r²SCAN predicts that Zr4Al3 [P6/mmm] has a free-carrier plasma frequency of 3.9 eV, an rms electron speed at EF of 0.51 ×10⁶ m/s, a logarithmic average phonon frequency ω_log of 20 meV, a coupling-weighted RMS phonon energy of 22 meV, a λ⟨ω²⟩ of 140 meV² and a λ-weighted median phonon energy of 19 meV.